* monoclinic Ni2CuTe2S4 (Cm, #8): DFT-LDA (remark: doubtful: it includes the strain energy of another functional's geometry) mixing energy relative to Ni2CuTe6 and Ni2CuS6 in the C2/m structure 36.25 meV per atom